Computed values

Compound; Space group; Method; Atomic volume [Å³/atom]
Ni₂CaAs₂; #139; r²SCAN; 16.3